At the r2SCAN level, orthorhombic AlTaV (Amm2, #38) shows a magnetization M of 0.00 μB/atom.
According to r2SCAN+rVV10, Cs6TlAs3 (P21/m) has an atomic volume of 39.4 Å3/atom.
According to HSE06, monoclinic Fe<sub>2</sub>IrO<sub>9</sub>Sr<sub>3</sub> (C2/m, #12) has a computed direct gap E<sub>g</sub>^dir of 1.08 eV.
At the r2SCAN level, CoPdSb4 (P2/m) shows a single-crystal elastic constant C46 of -10.6 GPa.
According to r2SCAN, orthorhombic AlPt<sub>2</sub>Sr<sub>2</sub> (Fdd2, #43) has an atomic volume of 24.1 Å3/atom.
According to r2SCAN, cubic IrMg<sub>2</sub>Rh (Fm-3m, #225) has an imaginary dielectric function ε<sub>2</sub> (interband only) at 0.5 eV of 36, an imaginary dielectric function ε<sub>2</sub> (interband only) at 0.75 eV of 13, an imaginary dielectric function ε<sub>2</sub> (interband only) at 1 eV of 5.6, an imaginary dielectric function ε<sub>2</sub> (interband only) at 1.25 eV of 5.2, an imaginary dielectric function ε<sub>2</sub> (interband only) at 1.5 eV of 7.3 and an imaginary dielectric function ε<sub>2</sub> (interband only) at 2 eV of 8.4.
At the r2SCAN level, orthorhombic Pd<sub>8</sub>SSn<sub>2</sub> (Immm, #71) shows an atomic volume of 16.1 Å3/atom.
According to r2SCAN shifted to the HSE06 gap, trigonal La<sub>2</sub>O<sub>2</sub>Se (P-3m1, #164) has a static refractive index n(0) of 2.23, an electronic dielectric constant of 4.95, an index of refraction n for 589 nm light of 2.30, a birefringence Δn at long wavelengths of 0.049, a birefringence at 589 nm of 0.054 and a V-number of 22.